CH3NCH on Al/Cu-terminated θ-CuAl2(101) by rev-vdW-DF2 => Bader net charge Q_ads -1.16 e, work function change upon adsorption at one adsorbate per 1.41 nm² -0.47 eV, highest harmonic vibrational frequency of the adsorbate 3019 cm-1
a-GaZnO (Ga:Zn = 1:1), Zn atom (bonded to 4 O; 3.80 Å from the defect) at an O vacancy (charge 0; the missing O was bonded to 2 Ga and 1 Zn; nearest metals Ga at 1.7 Å, Zn at 1.9 Å, Ga at 2.9 Å, Ga at 3.0 Å and Ga at 3.6 Å) by LAK on r2SCAN geometries (remark: such values missed their lab check; a learned potential made the glass; includes a lasting rearrangement of the glass) => nuclear quadrupole coupling constant C_Q of ⁶⁷Zn 10.9 MHz
RuCp2 adsorbed on α-cristobalite SiO2(101) with 4.9 NH2 per nm², coverage 0.61 per nm², intact by r2SCAN+rVV10 (remark: the surface is metastable, as it has a lower form) => E_def,surf 0.02 eV, adsorbate contribution to the deformation energy 0.03 eV, adsorbate-surface interaction energy relative to the deformed fragments -0.83 eV, nonlocal dispersion component of E_ads -0.46 eV
a Si vacancy near the interface of nitrided SiO2 on Si(110), 2.7 Å into the Si from interface 1, at a site bonded to 4 Si by HSE06 (remark: one site in one model; one charge is only metastable; a nearby site is lower; a lower state of another sort isn't counted; the defect moves or rebonds away from this site; includes a wider rearrangement of the stack; its rebonding leaves an atom further out short of a bond; this method missed its lab check; includes rebonding) => mass-weighted displacement ΔQ between charge states 0 and -2 12.4 amu^½ Å